Calculated properties

Ga6PAs5 (space group Cm) (-1.5% biaxial strain in the (001) plane) was studied in PBE, where its d_max from Ga to its first coordination shell equals 2.488 angstrom and its (001) out-of-plane strain equals 0.641 %.
Within PBE, monoclinic CaGa₄O₇ (space group C2/c, #15) (-3% uniaxial strain along [001]) is found to have a d_max from Ga to its first coordination shell of 1.910 angstrom and an average transverse strain of 0.873 %.
monoclinic YScGaN₃ (space group Cm, #8) (-1% biaxial strain in the (001) plane) was studied in PBEsol, where its d_max from Ga to its first coordination shell equals 2.389 angstrom and its (001) out-of-plane strain equals 0.581 %.
In3GaAlSb5 (space group Cm) (+1.5% biaxial strain in the (100) plane) was studied in PBE, where its d_max from Ga to its first coordination shell equals 2.765 angstrom and its (100) out-of-plane strain equals -1.017 %.
Within PBEsol, orthorhombic Ga (elemental gallium) (space group Cmce, #64) (-3% biaxial strain in the (001) plane) is found to have a d_max from Ga to its first coordination shell of 2.703 angstrom and a (001) out-of-plane strain of 2.511 %.
LiGaAsCl (space group I212121) (-2% biaxial strain in the (010) plane) was studied in PBE (remark: doubtful), where its d_max from Ga to its first coordination shell equals 2.633 angstrom.
monoclinic InGaAl₂O₆ (space group Cm, #8) (-2% biaxial strain in the (010) plane) was studied in PBEsol, where its d_max from Ga to its first coordination shell equals 2.098 angstrom and its (010) out-of-plane strain equals 1.336 %.
monoclinic In₄Ga₂P₃Sb₃ (space group Cm, #8) (+1.6% biaxial strain in the (001) plane) was studied in PBEsol, where its d_max from Ga to its first coordination shell equals 2.680 angstrom and its (001) out-of-plane strain equals -1.378 %.
Within PBEsol, monoclinic Cd₄CuGaO₆ (space group P2/m, #10) (at 4.5 GPa) is found to have a d_max from Ga to its first coordination shell of 1.940 angstrom and a relative change in volume ΔV/V_0 of -3.888 %.
monoclinic Zn₂GaAl₃O₈ (space group Cm, #8) (-1% uniaxial strain along [001]) was studied in PBE, where its d_max from Ga to its first coordination shell equals 2.075 angstrom and its average transverse strain equals 0.361 %.
Within PBEsol, monoclinic Ga₂AlN₃ (space group Cm, #8) (-1.5% biaxial strain in the (001) plane) is found to have a d_max from Ga to its first coordination shell of 1.952 angstrom and a (001) out-of-plane strain of 1.130 %.
monoclinic InGaO₃ (space group Cm, #8) (+3% biaxial strain in the (100) plane) was studied in PBE, where its d_max from Ga to its first coordination shell equals 2.188 angstrom and its (100) out-of-plane strain equals -4.375 %.
Within PBEsol, monoclinic Ti₂GaSeS₂ (space group C2, #5) (-1.2% uniaxial strain along [010]) is found to have a d_max from Ga to its first coordination shell of 2.639 angstrom and an average transverse strain of 0.355 %.
Within PBE, orthorhombic Ga₂SbAs (space group Pmm2, #25) (+1% biaxial strain in the (001) plane) is found to have a d_max from Ga to its first coordination shell of 2.706 angstrom and a (001) out-of-plane strain of -0.876 %.
monoclinic Ga₄Al₂P₃As₃ (space group Cm, #8) (+1% uniaxial strain along [010]) was studied in PBE, where its d_max from Ga to its first coordination shell equals 2.491 angstrom and its average transverse strain equals -0.219 %.
orthorhombic Hf₂Au₃Ga₃ (space group Amm2, #38) was studied in PBEsol, where its d_max from Ga to its first coordination shell equals 3.125 angstrom.